{"formula": "sodium manganese zirconium selenide (Na2MnZrSe4)", "sg": "P2/m", "case": "neutral Zr on the Mn site, 32-atom cell", "xc": "PBEsol+DMFT", "remark": "not the ground state", "largest long-lived d-shell local moment in the paramagnetic state [μ_B]": 4.796, "largest instantaneous d-shell magnetic moment [μ_B]": 4.818}
{"formula": "Ta3Mo2Fe", "sg": "P4/mmm", "case": "(110) surface, 6.7 Å film", "xc": "PBEsol+DMFT", "largest long-lived d-shell local moment in the paramagnetic state [μ_B]": 0.733, "largest instantaneous d-shell magnetic moment [μ_B]": 1.849, "QP mass enhancement": 1.244}
{"formula": "Ba2LaFeO6", "sg": "Fm-3m", "xc": "PBEsol+DMFT", "remark": "not the ground state", "largest long-lived d-shell local moment in the paramagnetic state [μ_B]": 2.954, "largest instantaneous d-shell magnetic moment [μ_B]": 3.208}
{"formula": "Co2PtPdSi2", "sg": "P4mm", "case": "Fe substituting for Co, 25% Fe", "xc": "PBEsol+DMFT", "largest long-lived d-shell local moment in the paramagnetic state [μ_B]": 2.048, "largest instantaneous d-shell magnetic moment [μ_B]": 2.386}
{"formula": "zircon-type LuCrO4", "case": "neutral missing Lu atom, 36-atom cell", "xc": "PBEsol+DMFT", "largest long-lived d-shell local moment in the paramagnetic state [μ_B]": 1.678, "largest instantaneous d-shell magnetic moment [μ_B]": 2.177}
{"formula": "Mn6ZnGeN2", "sg": "P4/mmm", "case": "Mg substituting for Zn, 1 in 4", "xc": "PBEsol+DMFT", "largest long-lived d-shell local moment in the paramagnetic state [μ_B]": 3.173, "largest instantaneous d-shell magnetic moment [μ_B]": 3.414}
{"formula": "W-Ir-Rh compound W2IrRh", "case": "slab model of the (110) surface, about 8 Å thick, with Co for the outermost Rh", "xc": "PBEsol+DMFT", "largest long-lived d-shell local moment in the paramagnetic state [μ_B]": 0.404, "largest instantaneous d-shell magnetic moment [μ_B]": 1.523, "QP mass enhancement": 1.192}
{"formula": "indium cobalt fluoride (InCoF6)", "sg": "R-3", "case": "neutral In on the Co site, 32-atom cell", "xc": "PBEsol+DMFT", "largest long-lived d-shell local moment in the paramagnetic state [μ_B]": 3.814, "largest instantaneous d-shell magnetic moment [μ_B]": 3.836}